Computed values

| Compound | Symmetry | Theory | Remark | Energy of mixing ΔE_mix (reference states: NaCl and LiCl, both in space group Fm-3m) [meV atom⁻¹] |
|---|---|---|---|---|
| cubic Cl4LiNa3 | Pm-3m | DFT-PBEsol | doubtful: the cell and its end members may not have kept one structure | 24.63 |